ordered W₀.₇₅Mo₀.₂₅N [P6̄m2]
functional: SOGGA11
density of states within about 0.2 eV of the Fermi level: 0.487 states/eV per atom

TiMoCo2 [Cmmm]
functional: WC
density of states within about 0.2 eV of the Fermi level: 1.079 states/eV per atom
mean Fermi velocity: 3.353 10⁵ m/s

Hf₃TaN₄ [P4/mmm]
functional: GGA-PBEsol
density of states within about 0.2 eV of the Fermi level: 0.305 states/eV per atom

InAl₃N₃P [Amm2]
functional: r²SCAN
density of states within about 0.2 eV of the Fermi level: 0.082 states/eV per atom

Ca₂ZnCd₃Ga₂Al₂ [C2]
functional: r²SCAN+D4
density of states within about 0.2 eV of the Fermi level: 0.315 states/eV per atom

Mg₅In [P6̄2m]
functional: GGA-PBEsol
density of states within about 0.2 eV of the Fermi level: 0.466 states/eV per atom
Drude plasma energy (mean over directions): 7.244 eV
Drude plasma energy (in the basal plane): 7.280 eV
Drude plasma energy (along c): 7.170 eV
resistivity times mean free path, ρλ (mean over directions): 9.556 10⁻¹⁶ Ω m²
resistivity times mean free path, ρλ (in the basal plane): 9.718 10⁻¹⁶ Ω m²

AgNO₃ [R3̄c]
functional: vdW-DF2
density of states within about 0.2 eV of the Fermi level: 1.068 states/eV per atom

Sc2ZrN3 [Immm]
functional: r²SCAN+rVV10
density of states within about 0.2 eV of the Fermi level: 0.182 states/eV per atom

Ca₃Hg₂P₄ [C2/m], fixed Ca₃Zn₂P₄ cell
functional: GGA-PBEsol
density of states within about 0.2 eV of the Fermi level: 0.121 states/eV per atom

NbSi [Cmcm]
functional: rMS-RPBEl
density of states within about 0.2 eV of the Fermi level: 0.536 states/eV per atom
mean Fermi velocity: 5.236 10⁵ m/s

Ru₂Ni [I4/mmm]
functional: r²SCAN-L
density of states within about 0.2 eV of the Fermi level: 1.235 states/eV per atom
mean Fermi velocity: 3.701 10⁵ m/s

Hf₂InB₂ [Cmmm]
functional: r²SCAN+SOC
density of states within about 0.2 eV of the Fermi level: 0.302 states/eV per atom

CoTeI [Pmmn], at p = 3 GPa
functional: vdW-DF2
density of states within about 0.2 eV of the Fermi level: 0.644 states/eV per atom

Cu₂AuIn [P4/mmm]
functional: LDA (VWN)
density of states within about 0.2 eV of the Fermi level: 0.268 states/eV per atom
mean Fermi velocity: 11.08 10⁵ m/s

Hf₂Ta₂C₃N [Pmmm]
functional: GGA-PBEsol
density of states within about 0.2 eV of the Fermi level: 0.224 states/eV per atom
shear modulus (Hill average): 204.9 GPa
Young's modulus (Hill average): 497.7 GPa
Poisson's ratio (Hill average): 0.215
longitudinal speed of sound in a polycrystal: 6.350 km/s
transverse speed of sound in a polycrystal: 3.827 km/s

Zr₆WPt [I4/mmm], under uniaxial strain of -1.6% in the [110] direction
functional: GAM
density of states within about 0.2 eV of the Fermi level: 1.270 states/eV per atom
energy relative to the unstrained cell: 2.451 meV/atom
uniaxial stress, positive in tension: -2.113 GPa